Calculated properties

Formula; Case; Theory; Remark; ΔE_ads for the molecularly adsorbed state (negative = stable) [eV]
amorphous Si3N4 with 4.3 NH2 and 4.3 NH per nm²; "MoO2Cl2 adsorbed on a full inhibitor layer of 1,2,4-triazole (bound by triazole + NH2* → C2H2N3* + NH3; 3.4 per nm²), less one molecule per cell,, 1.16 nm² cell"; optB88-vdW//r2SCAN+rVV10; "not checked against measurements; one patch of a glass that a learned potential made; the slab has a lower form"; -1.43
non-crystalline SiO2 with 4.1 surface OH groups per square nanometer; "methoxo(methyl)bis(methylcyclopentadienyl)hafnium adsorbed on a full inhibitor layer of trimethoxy(propyl)silane (bound by Si(nPr)(OMe)3 + H* → SiC5H13O2* + CH4O; 2.8 per nm²), less one molecule per cell,, slab cell with a surface area of 1.45 nm²"; r2SCAN+rVV10; "not checked against measurements; one patch of a glass that a learned potential made; the slab has a lower form"; -0.88
bare W(110); "HfCl4 adsorbed on a full inhibitor layer of trimethoxy(phenyl)silane (bound by SiPh(OMe)3 → SiC9H13O3* + ½ H2; 1.3 per nm²), less one molecule per cell,, 1.48 nm² cell"; r2SCAN+rVV10; not checked against measurements; -3.14
bare Ru(0001); "tetrakis(ethylmethylamido)hafnium adsorbed on a full inhibitor layer of aniline (bound by aniline → C6H6N* + ½ H2; 1.9 per nm²), 1.57 nm² cell"; rev-vdW-DF2//r2SCAN+rVV10; not checked against measurements; -1.01